Relaxed structures from a DFT study of Hf(N(CH3)2)2Cp(NH) adsorbed on Hf/N-terminated HfN(100)

They can include metastable forms and reference structures, such as a clean host or a free molecule. Learned potentials proposed many of the starting structures, and made any amorphous part.

A slab (C9H18Hf61N63), relaxed in rev-vdW-DF2 with the first 60 atoms held:
151
Lattice="13.205 0 0 -6.2141 11.6514 0 0 0 25" pbc="T T F"
N 0.01 0 6
Hf 8.166 0.388 6
N 3.117 0.777 6
Hf 11.273 1.165 6
N 6.224 1.554 6
Hf 1.175 1.942 6
N 9.331 2.33 6
Hf 4.282 2.719 6
N -0.767 3.107 6
Hf 7.389 3.495 6
N 2.34 3.884 6
Hf 10.496 4.272 6
N 5.447 4.661 6
Hf 0.398 5.049 6
N 8.554 5.437 6
Hf 3.505 5.826 6
N -1.544 6.214 6
Hf 6.613 6.603 6
N 1.563 6.991 6
Hf -3.485 7.379 6
N 4.671 7.768 6
Hf -0.378 8.156 6
N 7.778 8.544 6
Hf 2.729 8.933 6
N -2.32 9.321 6
Hf 5.836 9.71 6
N 0.787 10.098 6
Hf -4.262 10.486 6
N 3.894 10.875 6
Hf -1.155 11.263 6
Hf 0.01 0 8.265
N 8.166 0.388 8.265
Hf 3.117 0.777 8.265
N 11.273 1.165 8.265
Hf 6.224 1.554 8.265
N 1.175 1.942 8.265
Hf 9.331 2.33 8.265
N 4.282 2.719 8.265
Hf -0.767 3.107 8.265
N 7.389 3.495 8.265
Hf 2.34 3.884 8.265
N 10.496 4.272 8.265
Hf 5.447 4.661 8.265
N 0.398 5.049 8.265
Hf 8.554 5.437 8.265
N 3.505 5.826 8.265
Hf -1.544 6.214 8.265
N 6.613 6.603 8.265
Hf 1.563 6.991 8.265
N -3.485 7.379 8.265
Hf 4.671 7.768 8.265
N -0.378 8.156 8.265
Hf 7.778 8.544 8.265
N 2.729 8.933 8.265
Hf -2.32 9.321 8.265
N 5.836 9.71 8.265
Hf 0.787 10.098 8.265
N -4.262 10.486 8.265
Hf 3.894 10.875 8.265
N -1.155 11.263 8.265
Hf 8.182 0.408 10.51
Hf 11.265 1.188 10.529
Hf 1.168 1.946 10.534
Hf 4.285 2.718 10.53
Hf 7.425 3.505 10.537
Hf 0.376 5.045 10.519
Hf 3.509 5.825 10.528
Hf 6.629 6.592 10.528
Hf -3.478 7.347 10.52
Hf -0.39 8.129 10.523
Hf 2.736 8.931 10.523
Hf 5.834 9.711 10.529
Hf -4.262 10.49 10.529
Hf -1.158 11.268 10.523
N 0.003 0.006 10.569
N 3.116 0.779 10.556
N 6.237 1.56 10.557
N 9.336 2.334 10.596
N -0.778 3.114 10.62
N 2.334 3.887 10.577
Hf 10.491 4.285 10.643
N 5.461 4.656 10.568
N 8.549 5.444 10.567
N -1.543 6.21 10.567
N 1.56 6.986 10.564
N 4.678 7.763 10.564
N 7.787 8.537 10.57
N -2.322 9.312 10.566
N 0.788 10.098 10.574
N 3.894 10.884 10.556
Hf 3.118 0.78 12.713
Hf 6.208 1.547 12.698
Hf 2.359 3.881 12.722
Hf 5.436 4.659 12.709
Hf 1.583 6.987 12.706
Hf 4.67 7.771 12.711
Hf 7.771 8.562 12.709
Hf -2.323 9.339 12.704
Hf 0.789 10.092 12.706
Hf 3.906 10.854 12.709
Hf -6.193 11.638 12.716
N 8.153 0.358 12.755
N 11.282 1.139 12.788
Hf -0.728 3.082 12.818
N 7.382 3.488 12.825
N 0.438 5.045 12.782
N 6.602 6.612 12.818
N -3.491 7.408 12.766
N -0.363 8.172 12.822
N 1.183 1.941 12.868
Hf 9.325 2.292 12.912
N 4.287 2.717 12.87
Hf 8.546 5.452 12.872
N 3.511 5.825 12.863
Hf -1.516 6.25 12.913
N 2.725 8.933 12.853
N 5.84 9.707 12.871
N -4.255 10.485 12.867
N -1.145 11.261 12.854
N 10.485 4.276 13.009
N -1.61 6.107 14.985
N 9.158 1.87 15.067
H 7.058 2.219 15.131
H 3.513 11.458 15.105
N 8.559 5.593 15.172
H 11.075 1.001 15.283
H -3.656 7.465 15.324
H 7.551 0.521 15.411
H 7.189 3.992 15.396
Hf 10.537 4.45 15.355
H 7.74 7.551 15.379
C 10.027 0.812 15.544
H 6.45 5.62 15.457
C 7.833 1.582 15.596
H -1.052 6.653 15.641
C 7.337 5.015 15.749
C 8.644 6.971 15.689
H 9.951 0.643 16.637
H 7.753 1.743 16.692
H 8.652 6.987 16.797
H -1.083 2.158 16.92
H 7.363 5.005 16.855
H 0.04 4.598 17.021
C -1.595 3.08 17.175
C -0.993 4.364 17.268
H 9.51 2.426 17.629
C 10.245 3.219 17.554
C -1.978 5.285 17.697
H -1.842 6.354 17.833
C 10.011 4.581 17.864
H 9.069 5.005 18.203

A slab (C9H18Hf61N63), relaxed in rev-vdW-DF2 with the first 60 atoms held:
151
Lattice="13.205 0 0 -6.2141 11.6514 0 0 0 25" pbc="T T F"
N 0.01 0 6
Hf 8.166 0.388 6
N 3.117 0.777 6
Hf 11.273 1.165 6
N 6.224 1.554 6
Hf 1.175 1.942 6
N 9.331 2.33 6
Hf 4.282 2.719 6
N -0.767 3.107 6
Hf 7.389 3.495 6
N 2.34 3.884 6
Hf 10.496 4.272 6
N 5.447 4.661 6
Hf 0.398 5.049 6
N 8.554 5.437 6
Hf 3.505 5.826 6
N -1.544 6.214 6
Hf 6.613 6.603 6
N 1.563 6.991 6
Hf -3.485 7.379 6
N 4.671 7.768 6
Hf -0.378 8.156 6
N 7.778 8.544 6
Hf 2.729 8.933 6
N -2.32 9.321 6
Hf 5.836 9.71 6
N 0.787 10.098 6
Hf -4.262 10.486 6
N 3.894 10.875 6
Hf -1.155 11.263 6
Hf 0.01 0 8.265
N 8.166 0.388 8.265
Hf 3.117 0.777 8.265
N 11.273 1.165 8.265
Hf 6.224 1.554 8.265
N 1.175 1.942 8.265
Hf 9.331 2.33 8.265
N 4.282 2.719 8.265
Hf -0.767 3.107 8.265
N 7.389 3.495 8.265
Hf 2.34 3.884 8.265
N 10.496 4.272 8.265
Hf 5.447 4.661 8.265
N 0.398 5.049 8.265
Hf 8.554 5.437 8.265
N 3.505 5.826 8.265
Hf -1.544 6.214 8.265
N 6.613 6.603 8.265
Hf 1.563 6.991 8.265
N -3.485 7.379 8.265
Hf 4.671 7.768 8.265
N -0.378 8.156 8.265
Hf 7.778 8.544 8.265
N 2.729 8.933 8.265
Hf -2.32 9.321 8.265
N 5.836 9.71 8.265
Hf 0.787 10.098 8.265
N -4.262 10.486 8.265
Hf 3.894 10.875 8.265
N -1.155 11.263 8.265
Hf 8.182 0.415 10.532
Hf 11.259 1.2 10.52
Hf 1.161 1.955 10.522
Hf 4.286 2.719 10.53
Hf 7.426 3.5 10.52
Hf 0.376 5.042 10.528
Hf 3.505 5.829 10.529
Hf 6.631 6.596 10.522
Hf -3.48 7.356 10.528
Hf -0.385 8.145 10.532
Hf 2.728 8.933 10.521
Hf 5.835 9.713 10.53
Hf -4.259 10.487 10.53
Hf -1.154 11.262 10.521
N 0.003 0.011 10.569
N 3.112 0.782 10.564
N 6.234 1.562 10.571
N 9.329 2.327 10.579
N -0.768 3.106 10.563
N 2.337 3.888 10.558
Hf 10.489 4.26 10.642
N 5.46 4.66 10.569
N 8.554 5.436 10.563
N -1.551 6.201 10.619
N 1.557 6.986 10.568
N 4.678 7.766 10.564
N 7.783 8.543 10.558
N -2.322 9.313 10.568
N 0.792 10.106 10.574
N 3.897 10.887 10.571
Hf 3.124 0.778 12.709
Hf 6.213 1.55 12.71
Hf 2.351 3.886 12.706
Hf 5.437 4.666 12.71
Hf 1.581 6.998 12.718
Hf 4.669 7.774 12.709
Hf 7.775 8.555 12.706
Hf -2.322 9.34 12.718
Hf 0.783 10.091 12.715
Hf 3.896 10.863 12.709
Hf -6.195 11.644 12.71
N 8.161 0.38 12.822
N 11.278 1.15 12.769
N 1.191 1.935 12.792
Hf -0.74 3.111 12.844
N 7.373 3.494 12.77
N 0.428 5.06 12.8
Hf 8.546 5.463 12.844
Hf -1.517 6.257 12.83
N 6.599 6.613 12.793
N -3.488 7.41 12.799
N 4.288 2.719 12.865
N 3.511 5.832 12.865
N -0.372 8.167 12.864
N 2.729 8.941 12.856
N 5.833 9.715 12.865
N -4.259 10.493 12.865
N -1.148 11.267 12.856
Hf 9.333 2.335 13.022
N 10.498 4.274 13.013
H 0.129 0.981 15.143
N 9.456 2.543 15.091
N -0.643 2.979 15.09
H 1.495 3.011 15.122
N 8.392 5.494 15.091
H 7.43 7.404 15.116
H 6.265 5.248 15.155
H 11.536 1.144 15.32
H 7.246 3.732 15.323
H 0.689 4.619 15.292
H 9.228 7.435 15.291
Hf 10.498 4.274 15.372
C -0.706 1.598 15.575
C 0.622 3.556 15.562
C 7.201 4.796 15.582
C 8.316 6.883 15.56
H 9.102 1.954 15.848
H -0.562 1.529 16.672
H 0.749 3.463 16.657
H 7.08 4.887 16.679
H 8.171 6.957 16.653
H -0.303 5.634 17.106
H -2.583 7.036 17.102
C -1.29 5.235 17.323
C -2.495 5.976 17.321
C -1.602 3.901 17.686
C 9.66 5.096 17.684
H -0.897 3.088 17.817
H 8.617 5.359 17.814
C 10.207 3.809 17.892
H 9.659 2.919 18.19

A slab (C9H18Hf61N63), relaxed in rev-vdW-DF2 with the first 60 atoms held:
151
Lattice="13.205 0 0 -6.2141 11.6514 0 0 0 25" pbc="T T F"
N 0.01 0 6
Hf 8.166 0.388 6
N 3.117 0.777 6
Hf 11.273 1.165 6
N 6.224 1.554 6
Hf 1.175 1.942 6
N 9.331 2.33 6
Hf 4.282 2.719 6
N -0.767 3.107 6
Hf 7.389 3.495 6
N 2.34 3.884 6
Hf 10.496 4.272 6
N 5.447 4.661 6
Hf 0.398 5.049 6
N 8.554 5.437 6
Hf 3.505 5.826 6
N -1.544 6.214 6
Hf 6.613 6.603 6
N 1.563 6.991 6
Hf -3.485 7.379 6
N 4.671 7.768 6
Hf -0.378 8.156 6
N 7.778 8.544 6
Hf 2.729 8.933 6
N -2.32 9.321 6
Hf 5.836 9.71 6
N 0.787 10.098 6
Hf -4.262 10.486 6
N 3.894 10.875 6
Hf -1.155 11.263 6
Hf 0.01 0 8.265
N 8.166 0.388 8.265
Hf 3.117 0.777 8.265
N 11.273 1.165 8.265
Hf 6.224 1.554 8.265
N 1.175 1.942 8.265
Hf 9.331 2.33 8.265
N 4.282 2.719 8.265
Hf -0.767 3.107 8.265
N 7.389 3.495 8.265
Hf 2.34 3.884 8.265
N 10.496 4.272 8.265
Hf 5.447 4.661 8.265
N 0.398 5.049 8.265
Hf 8.554 5.437 8.265
N 3.505 5.826 8.265
Hf -1.544 6.214 8.265
N 6.613 6.603 8.265
Hf 1.563 6.991 8.265
N -3.485 7.379 8.265
Hf 4.671 7.768 8.265
N -0.378 8.156 8.265
Hf 7.778 8.544 8.265
N 2.729 8.933 8.265
Hf -2.32 9.321 8.265
N 5.836 9.71 8.265
Hf 0.787 10.098 8.265
N -4.262 10.486 8.265
Hf 3.894 10.875 8.265
N -1.155 11.263 8.265
Hf 8.173 0.389 10.523
Hf 11.277 1.175 10.527
Hf 1.191 1.967 10.536
Hf 4.275 2.748 10.513
Hf 7.368 3.505 10.538
Hf 10.497 4.271 10.528
Hf 0.436 5.056 10.546
Hf 6.577 6.589 10.545
Hf -3.493 7.374 10.531
Hf -0.366 8.147 10.522
Hf 2.733 8.914 10.537
Hf 5.829 9.698 10.526
Hf -4.268 10.479 10.518
Hf -1.155 11.252 10.519
N 0.014 0.004 10.565
N 3.121 0.778 10.569
N 6.219 1.552 10.569
N 9.324 2.337 10.561
N -0.756 3.121 10.575
N 2.356 3.894 10.621
N 5.431 4.66 10.621
N 8.542 5.436 10.577
Hf 3.5 5.846 10.598
N -1.536 6.212 10.559
N 1.561 6.999 10.568
N 4.669 7.772 10.569
N 7.765 8.535 10.554
N -2.32 9.312 10.559
N 0.792 10.095 10.556
N 3.897 10.873 10.557
Hf 0.015 0.008 12.707
Hf 3.117 0.744 12.712
Hf 6.238 1.533 12.71
Hf 9.336 2.33 12.714
N 4.316 2.583 12.677
Hf -0.763 3.106 12.723
Hf 8.547 5.432 12.723
Hf -1.566 6.208 12.707
Hf 7.796 8.546 12.705
Hf -2.331 9.311 12.705
Hf 0.779 10.113 12.698
Hf 3.897 10.908 12.698
N 0.391 5.04 12.809
N 6.62 6.594 12.805
Hf 1.521 7.013 12.848
Hf 4.697 7.813 12.849
N -0.403 8.165 12.818
N 2.723 8.974 12.814
N 5.855 9.734 12.816
N -1.158 11.249 12.845
N 8.17 0.387 12.862
N 11.283 1.176 12.86
N 1.2 1.955 12.861
N 7.366 3.491 12.866
Hf 2.407 3.89 12.897
N 10.496 4.268 12.861
Hf 5.385 4.633 12.896
N 3.469 5.975 12.892
N -3.496 7.368 12.867
N -4.269 10.486 12.854
N 3.904 4.218 14.607
H 4.124 3.348 15.098
H -0.718 6.497 15.234
N 1.366 6.969 15.162
N 4.867 7.837 15.164
H 6.931 8.39 15.23
H 1.786 9.058 15.233
H 3.519 9.486 15.249
H 0.387 5.086 15.36
Hf 3.45 6.057 15.421
H 6.611 6.626 15.35
H 0.064 8.631 15.405
H 5.241 9.914 15.413
C 0.257 6.136 15.65
C 6.238 7.615 15.645
C 1.096 8.328 15.672
C 4.473 9.162 15.682
H 0.149 6.201 16.749
H 6.308 7.718 16.745
H 1.181 8.397 16.773
H 4.372 9.178 16.783
H 4.082 3.392 17.15
C 3.839 4.428 17.367
H 1.61 4.386 17.475
C 2.536 4.951 17.535
H 5.852 5.389 17.462
C 4.771 5.479 17.529
C 2.666 6.334 17.849
C 4.037 6.657 17.846
H 1.854 7.016 18.081
H 4.46 7.631 18.075

A slab (C9H18Hf61N63), relaxed in rev-vdW-DF2 with the first 60 atoms held:
151
Lattice="13.205 0 0 -6.2141 11.6514 0 0 0 25" pbc="T T F"
N 0.01 0 6
Hf 8.166 0.388 6
N 3.117 0.777 6
Hf 11.273 1.165 6
N 6.224 1.554 6
Hf 1.175 1.942 6
N 9.331 2.33 6
Hf 4.282 2.719 6
N -0.767 3.107 6
Hf 7.389 3.495 6
N 2.34 3.884 6
Hf 10.496 4.272 6
N 5.447 4.661 6
Hf 0.398 5.049 6
N 8.554 5.437 6
Hf 3.505 5.826 6
N -1.544 6.214 6
Hf 6.613 6.603 6
N 1.563 6.991 6
Hf -3.485 7.379 6
N 4.671 7.768 6
Hf -0.378 8.156 6
N 7.778 8.544 6
Hf 2.729 8.933 6
N -2.32 9.321 6
Hf 5.836 9.71 6
N 0.787 10.098 6
Hf -4.262 10.486 6
N 3.894 10.875 6
Hf -1.155 11.263 6
Hf 0.01 0 8.265
N 8.166 0.388 8.265
Hf 3.117 0.777 8.265
N 11.273 1.165 8.265
Hf 6.224 1.554 8.265
N 1.175 1.942 8.265
Hf 9.331 2.33 8.265
N 4.282 2.719 8.265
Hf -0.767 3.107 8.265
N 7.389 3.495 8.265
Hf 2.34 3.884 8.265
N 10.496 4.272 8.265
Hf 5.447 4.661 8.265
N 0.398 5.049 8.265
Hf 8.554 5.437 8.265
N 3.505 5.826 8.265
Hf -1.544 6.214 8.265
N 6.613 6.603 8.265
Hf 1.563 6.991 8.265
N -3.485 7.379 8.265
Hf 4.671 7.768 8.265
N -0.378 8.156 8.265
Hf 7.778 8.544 8.265
N 2.729 8.933 8.265
Hf -2.32 9.321 8.265
N 5.836 9.71 8.265
Hf 0.787 10.098 8.265
N -4.262 10.486 8.265
Hf 3.894 10.875 8.265
N -1.155 11.263 8.265
Hf 8.167 0.389 10.521
Hf 11.268 1.165 10.53
Hf 1.174 1.941 10.531
Hf 4.282 2.72 10.521
Hf 7.396 3.507 10.532
Hf 10.493 4.295 10.527
Hf 0.38 5.055 10.526
Hf 3.508 5.822 10.53
Hf 6.634 6.61 10.527
Hf -0.412 8.15 10.519
Hf 2.728 8.931 10.531
Hf 5.85 9.696 10.526
Hf -4.252 10.453 10.519
Hf -1.17 11.238 10.53
N 3.113 0.765 10.571
N 6.22 1.546 10.574
N 9.332 2.339 10.568
N -0.772 3.109 10.555
N 2.333 3.886 10.564
N 5.455 4.665 10.568
N 8.561 5.449 10.617
N -1.544 6.214 10.567
N 1.552 6.992 10.57
Hf -3.477 7.393 10.63
N 4.675 7.764 10.556
N 7.778 8.544 10.566
N -2.317 9.327 10.571
N 0.778 10.089 10.571
N 3.899 10.869 10.564
N -6.198 11.642 10.569
Hf 0 0.008 12.707
Hf 3.114 0.789 12.71
Hf 6.228 1.56 12.715
Hf 9.33 2.313 12.717
Hf -0.769 3.098 12.708
Hf 2.341 3.878 12.711
Hf 5.432 4.652 12.717
Hf 1.575 6.986 12.707
Hf 4.664 7.762 12.708
Hf 0.799 10.101 12.71
Hf 3.888 10.872 12.711
N 10.493 4.248 12.791
N 0.406 5.041 12.806
Hf 8.532 5.402 12.816
Hf -1.541 6.197 12.846
N 6.592 6.59 12.792
N -0.359 8.154 12.78
Hf 7.761 8.54 12.845
N 5.825 9.713 12.805
N -4.272 10.502 12.778
N -1.146 11.278 12.815
N 8.16 0.385 12.856
N 11.268 1.159 12.865
N 1.175 1.937 12.865
N 4.282 2.712 12.856
N 7.384 3.486 12.859
N 3.502 5.819 12.865
N 2.724 8.931 12.864
Hf -2.318 9.323 12.969
N -3.487 7.377 13.053
H -0.753 4.088 15.017
H 5.536 8.273 15.03
N -1.488 6.102 15.122
N 7.66 8.558 15.122
N -2.382 9.21 15.058
H 0.649 6.146 15.224
H 6.702 10.469 15.213
H 10.685 4.257 15.358
H 6.509 6.785 15.354
H -0.176 7.746 15.392
H -4.701 10.487 15.368
C -1.533 4.7 15.547
Hf -3.398 7.533 15.485
C -0.237 6.679 15.644
C 6.442 7.863 15.552
C 7.591 9.938 15.631
H -1.991 9.852 15.75
H -1.277 4.569 16.614
H 6.217 8.017 16.623
H -0.158 6.57 16.742
H 7.466 9.971 16.731
H 8.491 5.539 17.695
C 9.088 6.447 17.706
H -2.026 5.681 17.81
C -2.702 6.526 17.764
C 8.6 7.778 17.769
C -2.325 7.886 17.808
H 7.558 8.066 17.82
H -1.308 8.269 17.839
C -3.508 8.663 17.81
H -3.562 9.748 17.84
